Computed values

[r²SCAN] Zr₃Ir₂PdZnAl₂ (Amm2, #38): CIELAB lightness = 80, CIE a* = -2, b* = 3, C* (CIELAB color) = 4
[r²SCAN] Sc₂TaIr₅B₂ (P4/mbm, #127): calculated band gap = 0.00 eV